According to r²SCAN+rVV10, a molybdenum sulfide selenide/platinum disulfide van der Waals heterostructure has an interface binding energy of 16.1 meV/Å^2, an interface spacing of 3.35 Å and a dipole-induced potential step at the interface of 0.00333 eV.

According to r²SCAN+rVV10, a cadmium iodide/PtTeSe van der Waals heterostructure has an interface binding energy of 11.5 meV/Å^2, an interface spacing of 3.63 Å and a dipole-induced potential step at the interface of -0.161 eV.

According to r²SCAN+rVV10, HfSe2 on SiH has an interface binding energy of 8.68 meV/Å^2, an interface spacing of 2.73 Å and a dipole-induced potential step at the interface of 0.0264 eV.

According to r²SCAN+rVV10, a molybdenum sulfide selenide/tungsten ditelluride van der Waals heterostructure has an interface binding energy of 17.6 meV/Å^2, an interface spacing of 3.64 Å and a dipole-induced potential step at the interface of 0.140 eV.

At the r²SCAN+rVV10 level, a PtSeTe/tungsten diselenide van der Waals heterostructure shows an interface binding energy of 15.8 meV/Å^2, an interface spacing of 3.68 Å and a dipole-induced potential step at the interface of -0.0117 eV.

At the r²SCAN+rVV10 level, a platinum disulfide/tungsten ditelluride van der Waals heterostructure shows an interface binding energy of 16.3 meV/Å^2, an interface spacing of 3.60 Å and a dipole-induced potential step at the interface of 0.209 eV.

According to r²SCAN+rVV10, a platinum diselenide/Bi2Te2S van der Waals heterostructure has an interface binding energy of 14.5 meV/Å^2, an interface spacing of 3.48 Å and a dipole-induced potential step at the interface of 0.0963 eV.

According to r²SCAN+rVV10, a ZrSeS/W0.75Mo0.25Se2 van der Waals heterostructure has an interface binding energy of 15.6 meV/Å^2, an interface spacing of 3.40 Å and a dipole-induced potential step at the interface of 0.0944 eV.

According to r²SCAN+rVV10, a tungsten diselenide/hafnium disulfide van der Waals heterostructure has an interface binding energy of 15.7 meV/Å^2, an interface spacing of 3.46 Å and a dipole-induced potential step at the interface of -0.0663 eV.

According to r²SCAN+rVV10, BiTeCl on SiH (remark: unreliable, as it has next to no gap) has an interface binding energy of 6.75 meV/Å^2, an interface spacing of 2.61 Å and a dipole-induced potential step at the interface of 0.0497 eV.

According to r²SCAN+rVV10, an In2Se3-tet/platinum diselenide van der Waals heterostructure has an interface binding energy of 13.1 meV/Å^2, an interface spacing of 3.45 Å and a dipole-induced potential step at the interface of -0.0560 eV.

At the r²SCAN+rVV10 level, a platinum dioxide/tin disulfide van der Waals heterostructure shows an interface binding energy of 15.1 meV/Å^2, an interface spacing of 2.98 Å and a dipole-induced potential step at the interface of 0.113 eV.

According to r²SCAN+rVV10, a PtTeSe/WSi2N4 van der Waals heterostructure has an interface binding energy of 17.1 meV/Å^2, an interface spacing of 3.36 Å and a dipole-induced potential step at the interface of 0.218 eV.

According to r²SCAN+rVV10, a WSSe/PtTeS van der Waals heterostructure (remark: unreliable, as it has next to no gap) has an interface binding energy of 16.8 meV/Å^2, an interface spacing of 3.32 Å and a dipole-induced potential step at the interface of -0.335 eV.

According to r²SCAN+rVV10, a platinum disulfide/gallium(II) sulfide van der Waals heterostructure has an interface binding energy of 13.5 meV/Å^2, an interface spacing of 3.43 Å and a dipole-induced potential step at the interface of 0.0872 eV.

According to r²SCAN+rVV10, PdSe2 on MoS2 has an interface binding energy of 16.0 meV/Å^2, an interface spacing of 3.25 Å and a dipole-induced potential step at the interface of -0.0547 eV.